RPBE run on a single Cu adatom at a close-packed step, with Ni in every second site of its edge, of Cu(100) (remark: the same calculation in r2SCAN+rVV10 missed its lab check on metal adatoms; the added element's arrangement is assumed) finished: E_ads at the step foot (vs. free atom, negative = bound) = -2.896 eV
RPBE run on lone Ru adatom at a B step of Ru(0001) whose edge carries In in every third site, the step having a triangular microfacet (remark: the same calculation in r2SCAN+rVV10 missed its lab check on metal adatoms; the adatom is metastable, as it's lower once it enters or rearranges the surface; functionals disagree on its spin; the added element's arrangement is assumed) finished: E_ads at the step foot (vs. free atom, negative = bound) = -5.141 eV
PBEsol run on single Ir atom adsorbed at the B step edge (triangular microfacet) of Rh(111) (remark: the same calculation in r2SCAN+rVV10 missed its lab check on metal adatoms; the adatom is metastable, as it's lower once it enters or rearranges the surface) finished: E_ads at the step foot (vs. free atom, negative = bound) = -7.172 eV
RPBE run on a single Ir adatom at a B step (with a triangular microfacet), with Mn in every second site of its edge, of Ir(111) (remark: the same calculation in r2SCAN+rVV10 missed its lab check on metal adatoms; the adatom is metastable, as it's lower once it enters or rearranges the surface; the added element's arrangement is assumed) finished: E_ads at the step foot (vs. free atom, negative = bound) = -5.597 eV
PBEsol run on homoepitaxial Mo adatom at a close-packed step of Mo(110), Ag solute atoms sitting in every other site of the step edge (remark: the same calculation in r2SCAN+rVV10 missed its lab check on metal adatoms; the adatom is metastable, as it's lower once it enters or rearranges the surface; the added element's arrangement is assumed) finished: E_ads at the step foot (vs. free atom, negative = bound) = -6.608 eV